| Compound | Space group | Theory | Result |
|---|---|---|---|
| rhombohedral Cs2KInCl6 | R-3, rhombohedral | BLYP | V/N 37 Å³ per atom |
| Na4Zn | I4/mmm | PET-OMAD-S (machine-learned potential) | V/N 30 Å³ per atom |
| rhombohedral Nb2AlC | R3m, rhombohedral | vdW-DF3-opt2 | near-Fermi-level density of states (DOS, window half-width ≈ 0.2 eV) 0.391 states/eV per atom; average electron speed at the Fermi level 4.857 10⁵ m/s |
| monoclinic Hf2ZrC | C2/m, monoclinic | MACE-MPA-0 (machine-learned potential) | Γ-point frequency of the computational cell's topmost phonon branch 545.2 cm-1; ΔE_mix vs. Immm Zr3C and Immm Hf3C 1.985 meV per atom |